| Compound | System | Theory | Remark | Result |
|---|---|---|---|---|
| the reaction Al(CH3)Cl* → Al(CH3)* + Cl* on Rh(111) | - | rev-vdW-DF2 | this method missed its lab check; the saddle is mainly another motion than the bond's breaking | barrier height from the adsorbed reactant to the transition state 0.13 eV |
| the reaction CHC* → CH* + C* on Hf/N-terminated HfN(100) | - | r2SCAN+rVV10//rev-vdW-DF2 | the same calculation in rev-vdW-DF2 missed its lab check; the program warned about an electronic state | barrier height from the adsorbed reactant to the transition state 2.67 eV |
| decomposition of chemisorbed or physisorbed CH3CH2CH3 to surface-bound CH3CH2CH2 and H on Co/Si-terminated CoSi(100) | - | optB88-vdW//rev-vdW-DF2 | the same calculation in rev-vdW-DF2 missed its lab check | barrier height from the adsorbed reactant to the transition state 0.79 eV; transition-state energy relative to the gas-phase reactant 0.25 eV |
| reaction Mo(OH)* → Mo* + OH* on Mo/Si-terminated tetragonal MoSi2(110) | - | RPBE//rev-vdW-DF2 | - | barrier height from the adsorbed reactant to the transition state 1.17 eV |
| reaction Co(Cp)* → Co(cyclo[CCHCHCHCH])* + H* on Si-terminated CoSi2(111) precovered with 2.0 Co(Cp) per nm² | simulation cell of 1.49 nm² in the surface plane | r2SCAN+rVV10//rev-vdW-DF2 | the same calculation in rev-vdW-DF2 missed its lab check on clean surfaces' barriers; only an estimate, as no saddle converged | barrier height from the adsorbed reactant to the transition state 2.00 eV; reverse E_a relative to isolated adsorbed products 1.72 eV |
| the reaction CH3C(O)CC(CH2)O* → CH3C(O)CC(CH)O* + H* on Mo(110) | - | r2SCAN+rVV10//rev-vdW-DF2 | the same calculation in rev-vdW-DF2 missed its lab check | barrier height from the adsorbed reactant to the transition state 0.84 eV |
| decomposition of chemisorbed or physisorbed SiH2F to surface-bound SiH2 and F on Ni/Si-terminated NiSi(111) | - | r2SCAN+rVV10//rev-vdW-DF2 | the same calculation in rev-vdW-DF2 missed its lab check | barrier height from the adsorbed reactant to the transition state 0.54 eV |
| CCHCHCCHC* fragmentation step giving CCHCHC* + CHC* on an Ni(111) slab | - | optB88-vdW//rev-vdW-DF2 | the same calculation in rev-vdW-DF2 missed its lab check; the barrier may be too low, as DFT didn't follow the whole path | barrier height from the adsorbed reactant to the transition state 1.21 eV |
| the reaction Mo((CH3)3CN)2(N(CH3)2)* → Mo((CH3)3CN)(N(CH3)2)* + (CH3)3CN* on Mo/N-terminated β-Mo2N(001) | - | RPBE//rev-vdW-DF2 | the program warned about an electronic state; the barrier may be too low, as DFT didn't follow the whole path | barrier height from the adsorbed reactant to the transition state 1.07 eV |
| splitting of surface-bound BO into adsorbed boron and oxygen atoms on Al-terminated Al3Ta(110) | - | optB88-vdW//rev-vdW-DF2 | the same calculation in rev-vdW-DF2 missed its lab check | barrier height from the adsorbed reactant to the transition state 1.40 eV |
| SiCl3CH3* fragmentation step giving CH3* + SiCl3* on an W(110) slab | - | r2SCAN+rVV10//rev-vdW-DF2 | the same calculation in rev-vdW-DF2 missed its lab check; the path may rise further; only an estimate, as no saddle converged; further bonds break past the saddle | barrier height from the adsorbed reactant to the transition state 0.08 eV; transition-state energy relative to the gas-phase reactant -0.71 eV |
| *SiH2N(C(CH3)(NCH3))(CH3) → *SiHN(C(CH3)(NCH3))(CH3) + *H over Cu(111) | - | r2SCAN+rVV10//rev-vdW-DF2 | the same calculation in rev-vdW-DF2 missed its lab check | barrier height from the adsorbed reactant to the transition state 0.48 eV |
| reaction Al(CH3CH(CH2)CH3)2(iPr-amd)* → Al(CH3CH(CH2)CH3)2* + iPr-amd* on Al/Co-terminated CoAl(110) | iPr-amd: N,N'-diisopropylacetamidinate | r2SCAN+rVV10//rev-vdW-DF2 | the same calculation in rev-vdW-DF2 missed its lab check; the slab's lower magnetic state isn't used | barrier height from the adsorbed reactant to the transition state 0.75 eV; transition-state energy relative to the gas-phase reactant -1.15 eV |
| the reaction Ru(PhEt)(chd)* → Ru(chd)* + PhEt* on Ru(0001) precovered with 5.0 O per nm² | 1.59 nm² cell, PhEt: ethylbenzene, chd: 1,3-cyclohexadiene | RPBE//rev-vdW-DF2 | DFT didn't follow the whole path; the saddle is mainly another motion than the bond's breaking; the reactant is unbound in this method, so this means little | barrier height from the adsorbed reactant to the transition state 1.41 eV |
| conversion of an adsorbed C5 ring to adsorbed CCCCC on Ir(111) | ring-C5: a ring of bare carbon atoms | r2SCAN+rVV10//rev-vdW-DF2 | the same calculation in rev-vdW-DF2 missed its lab check | barrier height from the adsorbed reactant to the transition state 0.19 eV |
| H atom transfer from adsorbed SiH3 to the Si-terminated TaSi2(10-12) surface, leaving SiH2* | - | RPBE//rev-vdW-DF2 | - | barrier height from the adsorbed reactant to the transition state 0.17 eV |
| the reaction Al(iPr-amd)(C2H5)* → Al(iPr-amd)* + C2H5* on Al-terminated θ-CuAl2(001) | iPr-amd: N,N'-diisopropylacetamidinate | RPBE//rev-vdW-DF2 | the saddle has no imaginary mode on a rigid slab | barrier height from the adsorbed reactant to the transition state 0.99 eV |
| reaction Al(MeCp)I* → AlI* + (MeCp)* on Al/Sc-terminated Al3Sc(111) | - | RPBE//rev-vdW-DF2 | an adsorbate has partly split | barrier height from the adsorbed reactant to the transition state 0.35 eV |
| AlBr2Cl* -> AlBr2* + Cl* on γ-TiAl(110) with Al termination | - | optB88-vdW//rev-vdW-DF2 | the same calculation in rev-vdW-DF2 missed its lab check | barrier height from the adsorbed reactant to the transition state 0.17 eV; transition-state energy relative to the gas-phase reactant -1.90 eV |
| reaction Ni(cyclo[CCHCHCHCH])(Cp)* → Ni(Cp)* + cyclo[CCHCHCHCH]* on Ni-terminated δ-Ni2Si(100) (axes b < a < c) | - | r2SCAN+rVV10//rev-vdW-DF2 | the same calculation in rev-vdW-DF2 missed its lab check | barrier height from the adsorbed reactant to the transition state 0.56 eV |
| reaction Ir(acac)(CO)2* → Ir(acac)(CO)* + CO* on Si-terminated IrSi(011) (axes b < a < c) precovered with 6.4 Cl per nm² | 1.57 nm² cell, acac: acetylacetonate | RPBE//rev-vdW-DF2 | the surface itself rearranges; the layer rearranges into a higher form than its reference, and a lower one may exist; the reactant is unbound in this method, so this means little | barrier height from the adsorbed reactant to the transition state 0.31 eV |
| CHCHCHCHCHO* dissociation to CHCHCHCHCO* + H* at the (0001) surface of cobalt | - | r2SCAN+rVV10//rev-vdW-DF2 | the same calculation in rev-vdW-DF2 missed its lab check; its magnetic state may differ from rev-vdW-DF2's | barrier height from the adsorbed reactant to the transition state 0.42 eV |
| decomposition of chemisorbed or physisorbed BBB to surface-bound B2 and B on Al/Ni-terminated NiAl(110) | - | optB88-vdW//rev-vdW-DF2 | the same calculation in rev-vdW-DF2 missed its lab check; the saddle has no imaginary mode on a rigid slab; the surface itself rearranges | barrier height from the adsorbed reactant to the transition state 1.14 eV |
| elementary step cyclo[CCCHCHCH]_ads → CCHCHCHC_ads at the Al/Rh-terminated RhAl(110) surface | - | RPBE//rev-vdW-DF2 | - | barrier height from the adsorbed reactant to the transition state 0.93 eV |